Task: estimate the HSE result for NaPaBr6 (C2/m).
Answer: theoretical smallest direct gap 3.45 eV, theoretical E_g^SOC 3.21 eV and theoretical E_g^dir (with SOC) 3.23 eV

Q: What does HSE give for CaCuF6 (C2/m)?
A: The theoretical smallest direct gap is 1.99 eV.

Task: estimate the r²SCAN result for Ag3ClF4 (Cc, No. 9).
Answer: theoretical smallest direct gap 0.21 eV

Q: What does HSE give for C12H14N2O (P21, No. 4)?
A: The theoretical smallest direct gap is 5.23 eV and the theoretical E_g^SOC is 5.18 eV.

Task: estimate the HSE result for Ca2PaP3 (C2/m, No. 12).
Answer: theoretical smallest direct gap 1.64 eV, theoretical E_g^SOC 1.43 eV and theoretical E_g^dir (with SOC) 1.61 eV

Task: estimate the HSE result for C6H12MgO14P2 (P-1, No. 2).
Answer: theoretical smallest direct gap 4.72 eV and theoretical E_g^SOC 4.72 eV

Q: What does HSE give for HfP2S6 (R3)?
A: The theoretical smallest direct gap is 2.96 eV, the theoretical E_g^SOC is 2.87 eV and the theoretical E_g^dir (with SOC) is 2.92 eV.

Q: What does r2SCAN+rVV10 give for Rb4AgBr5 (I4, No. 79)?
A: The theoretical smallest direct gap is 3.32 eV.